compound & space group & functional & remark & direct absorption edge (α = 1 μm⁻¹) [eV] & calculated offset of the absorption onset above the band gap [eV] & direct absorption edge (α = 10 μm⁻¹) [eV] & direct-transition absorption coefficient α(589 nm) [per μm] & ideal PCE at 0.5 μm absorber thickness (direct transitions only) [%] \\
\hline
ordered CaI0.5Br1.5 & R-3m & r2SCAN+rVV10 shifted to the HSE06 gap & - & 5.33 & 0.23 & 5.91 & 0.00 & 0.0 \\
NaCoH2BP2O9 & P21/c & r2SCAN+U shifted to the HSE06 gap & - & 6.08 & 1.14 & 7.95 & 0.00 & 0.0 \\
YPS4 & P21/c & r2SCAN+rVV10 shifted to the HSE06 gap & - & 3.53 & 0.37 & 4.16 & 0.00 & 1.5 \\
LiBa2GaSe4 & P21/m & r2SCAN+rVV10 shifted to the HSE06 gap & - & 3.03 & 0.43 & 3.62 & 0.00 & 3.5 \\
Na14Zn2S9 & P-3 & r2SCAN shifted to the HSE06 gap & - & 3.43 & 0.01 & 4.18 & 0.00 & 1.5 \\
RbTlPb2F6 & Amm2 & r2SCAN shifted to the HSE06 gap & - & 4.80 & 0.60 & 5.31 & 0.00 & 0.0 \\
Bi(SO4)F & Pnma & r2SCAN shifted to the HSE06 gap & - & 5.75 & 0.04 & 5.94 & 0.00 & 0.0 \\
NaAg(BF4)2 & R-3 & r2SCAN shifted to the HSE06 gap & - & 8.67 & 2.53 & 9.18 & 0.00 & 0.0 \\
MgFeF5 & C2/c & r2SCAN+U shifted to the HSE06 gap & - & 5.10 & 0.06 & 5.81 & 0.00 & 0.0 \\
Ba2TiS4 & P21/c & r2SCAN+rVV10 shifted to the HSE06 gap & - & 3.28 & 0.07 & 3.58 & 0.00 & 2.4 \\
Na2CePmS4 & P2/m & r2SCAN shifted to the HSE06 gap & 4f levels left out & 2.92 & 0.12 & 5.36 & 0.00 & 4.7 \\
C18H16FNO2S2 & P-1 & r2SCAN+rVV10 shifted to the HSE06 gap & - & 4.19 & 0.03 & 4.20 & 0.00 & 0.0 \\
C13H18N2O7 & P1 & r2SCAN+rVV10 shifted to the HSE06 gap & - & 5.00 & 0.06 & 5.00 & 0.00 & 0.0 \\
Na2Tl2B10O17 & C2/c & r2SCAN shifted to the HSE06 gap & - & 5.90 & 0.18 & 6.18 & 0.00 & 0.0 \\
BiGaGeO5 & C2/c & r2SCAN shifted to the HSE06 gap & - & 4.25 & 0.43 & 4.58 & 0.00 & 0.0 \\
Ag2HgF8 & P4/mcc & r2SCAN shifted to the HSE06 gap & - & 3.34 & 0.35 & 3.69 & 0.00 & 1.9 \\